Within PBEsol+DMFT, Hf8NiCo3 [P4/mmm] is found to have a largest persistent d-electron local moment in the paramagnet of 0.609 μB, an instantaneous d-shell moment (maximum over sites) of 1.516 μB and a QP mass enhancement of 1.563.
Fe3Sn2 [R-3m] (-1.5% biaxial strain in the (0001) plane) was studied in PBEsol+DMFT, where its largest persistent d-electron local moment in the paramagnet equals 1.453 μB, its instantaneous d-shell moment (maximum over sites) equals 2.143 μB and its QP mass enhancement equals 3.572.
Within PBEsol+DMFT, TaMoSi [Pnma] is found to have a largest persistent d-electron local moment in the paramagnet of 0.125 μB, an instantaneous d-shell moment (maximum over sites) of 1.718 μB and a QP mass enhancement of 1.065.
PdNb2S6 [C2/m] was studied in PBEsol+DMFT, where its largest persistent d-electron local moment in the paramagnet equals 0.081 μB, its instantaneous d-shell moment (maximum over sites) equals 1.644 μB and its QP mass enhancement equals 1.053.
Sc3CoAg2 [P4/mmm] (+2.25% biaxial strain in the (001) plane) was studied in PBEsol+DMFT, where its largest persistent d-electron local moment in the paramagnet equals 0.368 μB, its instantaneous d-shell moment (maximum over sites) equals 1.463 μB and its QP mass enhancement equals 1.203.
Ti3AlN2 MAX phase was studied in PBEsol+DMFT, where its largest persistent d-electron local moment in the paramagnet equals 0.109 μB, its instantaneous d-shell moment (maximum over sites) equals 1.534 μB and its QP mass enhancement equals 1.178.
ScPd2Ga4 [R-3m] (+1% uniaxial strain along [11-20]) was studied in PBEsol+DMFT, where its largest persistent d-electron local moment in the paramagnet equals 0.013 μB, its instantaneous d-shell moment (maximum over sites) equals 0.781 μB and its QP mass enhancement equals 1.008.
Within PBEsol+DMFT, CrPt4Ag3 [I4/mmm] is found to have a largest persistent d-electron local moment in the paramagnet of 3.616 μB and an instantaneous d-shell moment (maximum over sites) of 3.831 μB.
Fe3N2 [R-3c] was studied in PBEsol+DMFT, where its largest persistent d-electron local moment in the paramagnet equals 0.612 μB, its instantaneous d-shell moment (maximum over sites) equals 1.940 μB and its QP mass enhancement equals 1.833.
MnNiSn [P63/mmc] (on the lattice of MnNiGe) was studied in PBEsol+DMFT, where its largest persistent d-electron local moment in the paramagnet equals 2.461 μB and its instantaneous d-shell moment (maximum over sites) equals 2.897 μB.
Y4PdAu2Zn [R-3m] was studied in PBEsol+DMFT, where its largest persistent d-electron local moment in the paramagnet equals 0.007 μB, its instantaneous d-shell moment (maximum over sites) equals 0.729 μB and its QP mass enhancement equals 1.001.
Within PBEsol+DMFT, Co5Al3 [P3m1] is found to have a largest persistent d-electron local moment in the paramagnet of 0.917 μB, an instantaneous d-shell moment (maximum over sites) of 1.668 μB and a QP mass enhancement of 2.124.
Within PBEsol+DMFT, C2CuN2Se2 [C2/m] is found to have a largest persistent d-electron local moment in the paramagnet of 0.050 μB, an instantaneous d-shell moment (maximum over sites) of 0.419 μB and a QP mass enhancement of 1.021.
Within PBEsol+DMFT, TiNiCo2 [P4/mmm] (at 5 GPa) is found to have a largest persistent d-electron local moment in the paramagnet of 0.341 μB, an instantaneous d-shell moment (maximum over sites) of 1.616 μB and a QP mass enhancement of 1.599.
HfRuRhIn [F-43m] was studied in PBEsol+DMFT, where its largest persistent d-electron local moment in the paramagnet equals 0.063 μB, its instantaneous d-shell moment (maximum over sites) equals 1.434 μB and its QP mass enhancement equals 1.115.
NbVF6 [Fm-3m] was studied in PBEsol+DMFT (remark: not the ground state), where its largest persistent d-electron local moment in the paramagnet equals 2.954 μB and its instantaneous d-shell moment (maximum over sites) equals 3.001 μB.
Within PBEsol+DMFT, LiScPdGe [P-43m] is found to have a largest persistent d-electron local moment in the paramagnet of 0.000 μB, an instantaneous d-shell moment (maximum over sites) of 0.775 μB and a QP mass enhancement of 1.003.
HfTi3MoS10 [P3m1] (on the lattice of HfTi3MoSe10) was studied in PBEsol+DMFT, where its largest persistent d-electron local moment in the paramagnet equals 0.423 μB, its instantaneous d-shell moment (maximum over sites) equals 1.914 μB and its QP mass enhancement equals 1.391.
Within PBEsol+DMFT, Mn3CoIn4 [P4/mmm] (on the lattice of Mn3CoSn4) is found to have a largest persistent d-electron local moment in the paramagnet of 3.393 μB and an instantaneous d-shell moment (maximum over sites) of 3.560 μB.
paramelaconite (Cu4O3) (-1.6% biaxial strain in the (110) plane) was studied in PBEsol+DMFT, where its largest persistent d-electron local moment in the paramagnet equals 0.838 μB and its instantaneous d-shell moment (maximum over sites) equals 0.944 μB.
Within PBEsol+DMFT, PdAu2 [C2/m] is found to have a largest persistent d-electron local moment in the paramagnet of 0.013 μB, an instantaneous d-shell moment (maximum over sites) of 0.619 μB and a QP mass enhancement of 1.021.
Within PBEsol+DMFT, CrO [P42/mmc] (-2.4% biaxial strain in the (001) plane) is found to have a largest persistent d-electron local moment in the paramagnet of 3.697 μB and an instantaneous d-shell moment (maximum over sites) of 3.793 μB.
Cr2TaNbC4 [P2/m] was studied in PBEsol+DMFT, where its largest persistent d-electron local moment in the paramagnet equals 1.370 μB, its instantaneous d-shell moment (maximum over sites) equals 2.285 μB and its QP mass enhancement equals 3.009.
FeIn2 [Fddd] (on the lattice of OsIn2) was studied in PBEsol+DMFT, where its largest persistent d-electron local moment in the paramagnet equals 1.300 μB and its instantaneous d-shell moment (maximum over sites) equals 2.146 μB.
Within PBEsol+DMFT, RuIrNi4Al2C [P4/mmm] (+1.2% uniaxial strain along [110]) is found to have a largest persistent d-electron local moment in the paramagnet of 0.151 μB, an instantaneous d-shell moment (maximum over sites) of 1.489 μB and a QP mass enhancement of 1.309.
MnFe3Pd3Ni [Pmm2] (at 8 GPa) was studied in PBEsol+DMFT, where its largest persistent d-electron local moment in the paramagnet equals 3.683 μB and its instantaneous d-shell moment (maximum over sites) equals 3.816 μB.
Mn6Co7 [R-3m] was studied in PBEsol+DMFT (remark: doubtful: the result may owe much to the strain of another method's geometry), where its largest persistent d-electron local moment in the paramagnet equals 3.461 μB and its instantaneous d-shell moment (maximum over sites) equals 3.643 μB.
Ta6FeAl2 [P-62m] was studied in PBEsol+DMFT, where its largest persistent d-electron local moment in the paramagnet equals 0.120 μB, its instantaneous d-shell moment (maximum over sites) equals 1.726 μB and its QP mass enhancement equals 1.043.
Ba2RuPbS6 [P4/mmm] was studied in PBEsol+DMFT, where its largest persistent d-electron local moment in the paramagnet equals 1.832 μB and its instantaneous d-shell moment (maximum over sites) equals 2.254 μB.
Within PBEsol+DMFT, Ti3PO2 [P-3m1] is found to have a largest persistent d-electron local moment in the paramagnet of 0.389 μB, an instantaneous d-shell moment (maximum over sites) of 1.597 μB and a QP mass enhancement of 1.399.
Ir3Fe3Pd [Cmcm] (on the lattice of Ir3Fe3Ni) was studied in PBEsol+DMFT, where its largest persistent d-electron local moment in the paramagnet equals 2.180 μB and its instantaneous d-shell moment (maximum over sites) equals 2.548 μB.
Within PBEsol+DMFT, VIr2Zn [P4/mmm] is found to have a largest persistent d-electron local moment in the paramagnet of 0.260 μB, an instantaneous d-shell moment (maximum over sites) of 1.800 μB and a QP mass enhancement of 1.179.